DFT results

DFT-HSE06 run on N on Si's site with added H near the interface of nitrided SiO2 on Si(001), distance from interface 1 into the Si: 2.6 Å (remark: one site in one model; includes a wider rearrangement of the stack; the passivant doesn't stay bonded at the defect; not checked against measurements) finished: binding energy (positive if bound) relative to a free H atom (charge 0 before and after) = 3.74 eV, binding energy (positive if bound) relative to a free H atom (Fermi level at mid-gap of Si) = 3.74 eV
PBEsol ΔSCF on r2SCAN+rVV10 geometries run on adsorbate-free Mo(110), surface Mo atom (bonded to 10 Mo, and to F of the adsorbate; 0.2 Å above the adsorbate-free surface's top heavy atom; one of 3 alike) beside intact adsorbed TiF4, adsorption density 0.89 nm⁻² (remark: its lab check passed, but had no case like this) finished: core-level Mo 3d5/2 binding energy (from the Fermi level, calibrated to one measured line) = 228.00 eV, core-level Mo 3d5/2 binding-energy shift (relative to the substrate's own line) = 0.11 eV
r2SCAN+rVV10 run on WZ ZnO(0001) between N-terminated WN(0001) plates with no voltage across them, 8 cation planes thick, NiAs-type WN strained to fit the film, abrupt single-domain model, at the interface that the polarization points away from (remark: not checked against measurements; an electrode reconstructed) finished: areal density of contacts from the film's Zn to the electrode's N = 3.7 per nm², shortest length of contacts from the film's Zn to the electrode's N = 2.08 Å, mean length of contacts from the film's Zn to the electrode's N = 2.08 Å, areal density of contacts from the film's O to the electrode's W = 11.1 per nm², shortest length of contacts from the film's O to the electrode's W = 2.12 Å, mean length of contacts from the film's O to the electrode's W = 2.13 Å
DFT-HSE06 run on CuAu-I Ga0.5Al0.5As, K dopant on an Al site (K_{Al}), chemically ordered alloy, elemental reservoirs (Δμi = 0 for all species) (remark: not checked against measurements) finished: most stable charge with Fermi level in mid gap = -1 e, formation energy with Fermi level at valence band top (charge 0) = 4.24 eV, formation energy with Fermi level at valence band top (charge -1) = 4.88 eV, formation energy with Fermi level at valence band top (charge -2) = 5.86 eV
DD-PBE0 on HSE06 geometries run on HfZrO4 (Pc), Al on Zr's site next to Sc on Hf's site, polar orthorhombic phase, Hf and Zr in alternate (001) planes, charge -1, spin 1/2, about C1 symmetry, nucleus: Hf with 7 O at 2.02 to 2.28 Å, 3.22 Å from the atom with the most spin (remark: this charge is never the stable one) finished: net spin on the atom (in its Voronoi cell) = -0.003 electrons
LAK on r2SCAN geometries run on amorphous oxide of Ga and Zn in the atomic ratio 2:1, Ga atom (bonded to 5 O at 1.87 to 2.04 Å), sample 5, generated by quenching, no defect introduced (remark: such values missed their lab check; a learned potential made the glass) finished: quadrupole coupling C_Q of ⁷¹Ga = 15.9 MHz
r2SCAN on r2SCAN+rVV10 geometries run on (101) face of alpha-cristobalite SiO2 carrying 4.9 hydroxyls per square nanometre as single silanols, O atom (in C3H11AlNO3; bonded to H and O; accepting an H bond from O) of the adsorbed product of the step O-AlH2(NMe3)* + O3 → O-AlH(NMe3)(OOOH)* (earlier: AlH3(NMe3) binds at O-H and loses H as H2), adsorption density 0.61 nm⁻² (remark: the product may have lower forms) finished: Bader charge of O (ground state) = -0.63 e
r2SCAN+rVV10 run on clean Cu2O(111) surface, B atom (in B2H6; bonded to 3 H, and to O of the surface) of reacted B2H6 (rearranged), adsorption density 0.81 nm⁻² (remark: another termination may be more stable; the surface is metastable, as it has a lower form; includes a rearrangement of the slab; other products may be lower) finished: shortest bond length B-H = 1.20 Å, longest bond length B-H = 1.39 Å, bond length B-O (to the surface) = 1.49 Å, height above the adsorbate-free surface's top heavy atom = 1.4 Å
PBE0-D3(BJ)//ωB97X-D3(BJ) run on gas-phase protolysis Ta(N(CH3)2)5 + CH3CH(CH3)OH → Ta(CH3CH(CH3)O)(N(CH3)2)4 + HN(CH3)2 (remark: the same calculation in ωB97M-V missed its lab check on transition metals' reaction enthalpies) finished: reaction enthalpy at 298 K = -64.2 kJ/mol
DFT-PBEsol run on rock-salt CaO supercell with 8 of its 16 Ca atoms replaced by Zn, one special quasirandom structure, stress-free, space group P1, pseudo-cubic axes ordered a ≤ b ≤ c (remark: the same calculation in r2SCAN+rVV10 missed its lab check) finished: soft-mode frequency along a = 95 cm-1, soft-mode frequency along b = 71 cm-1, soft-mode frequency along c = 63 cm-1, soft-mode share of the ionic permittivity along a = 0.09, soft-mode share of the ionic permittivity along b = 0.14, soft-mode share of the ionic permittivity along c = 0.10
rev-vdW-DF2 run on interstitial hydrogen just below the palladium (111) surface, areal hydrogen concentration 1.7 nm⁻², lowest-energy configuration with the atom 2.15–4.3 Å below the surface finished: absorption energy (H taken from gaseous ½ H2, negative if exothermic) = -0.03 eV
optB88-vdW on rev-vdW-DF2 geometries run on bare Rh(111) substrate, ordered monolayer of the phosphonic acid C12H11O3P (R-PO(OH)2 → RPO3H* + ½ H2, R = biphenyl-4-yl), areal density 4.6 nm⁻², 2-molecule supercell (remark: not checked against measurements) finished: reaction energy per molecule (from the uncoated surface and the gas, negative if favourable) = -2.42 eV
B3LYP-D4/C-PCM run on TS3 structure on the aqueous-phase pathway for Si–Ge scission of SiH3-GeH3 (a molecular model of SiGe) by the NH2O⁻ anion, 3 further explicit waters, etchant at 1 mol/L, associative path; at this point: H transfer finished: Si-Ge distance (bond to the leaving group) = 4.293 Å, magnitude of the imaginary frequency = 1266 cm-1
DFT-HSE06 run on zircon-type HfSiO4, N–F defect pair (N_{O}–F_{O}), charge +1, spin 1/2, about Cs symmetry, nucleus: Si with 3 O at 1.62 to 1.63 Å and 1 N at 1.74 Å, 1.74 Å from the atom with the most spin finished: net spin on the atom (in its Voronoi cell) = 0.014 electrons, net s spin on the atom (in its PAW sphere) = -0.004 electrons, net p spin on the atom (in its PAW sphere) = -0.005 electrons, net d spin on the atom (in its PAW sphere) = 0.009 electrons
r2SCAN molecular dynamics run on Si(100)-(2×1), with one F on each dimer atom, one impact of a neutral 50 eV Ar atom, incident at 75° from the normal, on a line that passes 0.63 Å from F 1.5 Å above the top and 1.83 Å from F 1.5 Å above the top, slab at 0 K, depths below the host's highest atom, negative above it (remark: one trajectory, not a mean) finished: distance from the projectile to its nearest atom (at 142.5 fs) = 4.08 Å
DFT-r2SCAN run on Na-doped ZnSe (F-43m, 6.9×10²⁰ cm⁻³, 3.12% of Zn sites substituted), without spin-orbit coupling, periodic arrangement of neutral dopant atoms, undoped bulk r2SCAN cell dimensions (remark: the same calculation in HSE06 missed its lab check) finished: calculated change in the band gap on doping (between the host-like band edges) = 0.031 eV